Simulation summary

MACE-MPA-0 (machine-learned potential) gives CsRb2CeCl6 in R3 an energy of formation of -2.22 eV per atom.